When one triplet O2 molecule in a-Ta2O5 (at one cell's bottleneck, in a ring of 6 Ta and 6 O atoms, centred 1.72 Å from the nearest atom of the undisturbed glass, closest contact O to O 2.51 Å, at the transition state) is calculated with r2SCAN+rVV10 (remark: a learned potential made the glass; the search can miss sites where the gas takes an electron or reacts), the harmonic wavenumber of the guest with the glass held still (highest mode) is 1570 cm-1, the harmonic wavenumber of the guest with the glass held still (2nd highest mode) is 260 cm-1, the harmonic wavenumber of the guest with the glass held still (3rd highest mode) is 240 cm-1, the harmonic wavenumber of the guest with the glass held still (4th highest mode) is 210 cm-1 and the harmonic wavenumber of the guest with the glass held still (5th highest mode) is 170 cm-1.
When initially bare Pd(111), after adsorbing 11.4 Cl per nm² (0.79 nm² cell) is calculated with r2SCAN+rVV10 (remark: a rebuilt layer, which a real surface needn't reach; from a provisional projection; its electronic state is in doubt; r2SCAN+rVV10's magnetism here may be an artefact), the mean ICOHP of the intact back bonds to Pd before the modification (lifted surface Pd bonded to 4 Cl of the added atoms) is -0.96 eV and the mean ICOHP of the intact back bonds to Pd after the modification (lifted surface Pd bonded to 4 Cl of the added atoms) is -0.17 eV.
We ran RPBE on r2SCAN geometries on scandium diffusion via vacancies in niobium trialuminide (space group I4/mmm) (on the Al sublattice, in a pair with one Al vacancy) (remark: the same calculation in r2SCAN missed its lab check) and found that its activation energy of diffusion at a fixed vacancy concentration is 1.14 eV.
When a freestanding rutile-type TiO2 (P42/mnm) nanosheet with (001) faces and a thickness of 10 cation layers (2×2 surface cell of 84 Å², each face with 2 units of 3 O exchanged for 2 N) is calculated with r2SCAN+rVV10 (remark: not checked against measurements), the polar displacement of the cations relative to the anions in the film's middle (in-plane magnitude) is 0.021 Å and the polar displacement of the cations relative to the anions in the film's middle (out-of-plane magnitude) is 0.012 Å.
When rhenium on the tin site in rutile tin(IV) oxide (energetically preferred configuration in each charge state) is calculated with DFT-r2SCAN (remark: not checked against measurements), the relaxation volume (charge +2, Fermi level at the valence band top) is -4.8 Å³ and the relaxation volume (charge +2, Fermi level at the conduction band bottom) is 12.3 Å³.
We ran HSE06 on r2SCAN+rVV10 geometries on non-polar orthorhombic (Pbcn) HfO2 with Ba on 6.25% of the cation sites and Ta on 12.5% of the cation sites (stress-free, one quasi-random Hf26Ta4Ba2O64 cell) (remark: not checked against measurements) and found that its highest filled level relative to the polar Pca21 phase's (aligned at the anions) is -0.65 eV and its lowest empty level relative to the polar Pca21 phase's (aligned at the anions) is 0.04 eV.
When the reaction MoCl4* → MoCl3* + Cl* (further dissociation; following MoCl5 → MoCl4* + Cl*; the grafted Mo is bonded to four Ta of the surface) on uncovered Ta(110) surface (lateral cell area of 1.23 nm²) is calculated with r2SCAN+rVV10 (remark: not checked against measurements; a lower path may exist; the starting surface has a lower form), the activation barrier is 0.12 eV.
We ran HSE06 on r2SCAN geometries on an In atom (bonded to 5 O; 3.80 Å from the defect) at an O vacancy holding one H (charge -1; as H on metal; the missing O was bonded to 4 In; nearest metals In at 2.0 Å, In at 2.4 Å, Zn at 2.6 Å, In at 2.8 Å and In at 2.8 Å) in amorphous In-Ga-Zn-O (In:Ga:Zn = 10:1:1) (remark: such values missed their lab check, which had only other elements; a learned potential made the glass; it may ionize in a larger cell; metals trap two of the electrons, and in HSE06 such forms are almost never as stable as charge +1; includes a lasting rearrangement of the glass) and found that its quadrupole coupling C_Q of ¹¹⁵In is 204 MHz.